{"formula": "α-quartz silicon(IV) oxide", "case": "vacancy on the oxygen sublattice adjacent to a zirconium dopant on a silicon site (V_{O}–Zr_{Si}), net spin 0 μB at charge +2 and 1 μB at charge +1, in a metastable form at charge +1", "xc": "HSE06", "remark": "it has rearranged away from the named sites; one charge is never the lowest (negative U); an unsure charge correction; one vibration describes it poorly; such barriers missed their lab check, and real ones can be far lower", "nonradiative hole capture barrier in the Marcus approximation, charge state +1 before capture [eV]": 1.42}
{"formula": "4H-SiC", "sg": "P63mc", "case": "F on C's site next to interstitial F, on the quasi-cubic site of C, net spin 0 μB at charge +2 and 1 μB at charge +1", "xc": "DD-r²SCAN", "remark": "such barriers missed their lab check, and real ones can be far lower", "Marcus barrier for conduction-band electron capture by the +2 charge state [eV]": 0.98}
{"formula": "monoclinic zirconium(IV) oxide", "sg": "#14", "case": "iridium dopant on a zirconium site (Ir_{Zr}), net spin 1 μB at charge -4 and 0 μB at charge -5", "xc": "r²SCAN", "remark": "it has rearranged away from the named sites; one charge is never the lowest (negative U); the host also self-traps holes; such barriers missed their lab check, and real ones can be far lower", "nonradiative hole capture barrier in the Marcus approximation, charge state -5 before capture [eV]": 1.77}
{"formula": "gallium mononitride (GaN)", "case": "vacancy on the gallium sublattice adjacent to an aluminum dopant on a gallium site (V_{Ga}–Al_{Ga}), net spin 2 μB at charge +1 and 3 μB at charge 0, in a metastable form at charge +1", "xc": "HISS", "remark": "may be a broken-symmetry spin state; the spin is unsure; the carrier's state changes on the way, so the curve is extrapolated; the carrier changes its orbital on the way; such barriers missed their lab check, and real ones can be far lower", "Marcus barrier for conduction-band electron capture by the +1 charge state [eV]": 1.78}